{"formula": "a-InGaZnO₄ (cooling rate 3 K/ps)", "case": "O atom (bonded to 2 In, 1 Ga and 1 Zn; 3.76 Å from the defect) at an O vacancy holding one H (charge +1; as H on metal; the missing O was bonded to 1 In, 1 Ga and 2 Zn; nearest metals Ga at 1.9 Å, Zn at 2.1 Å, Zn at 2.5 Å, In at 2.6 Å and Ga at 3.5 Å)", "xc": "r²SCAN", "remark": "such values missed their lab check; a learned potential made the glass", "¹⁷O NMR quadrupolar coupling parameter C_Q [MHz]": -3.22, "EFG asymmetry parameter η": 0.81}